DFT results

When Cu3AlO6 [Pmma] is calculated with r2SCAN+U, the volume is 9.7 A^3/atom.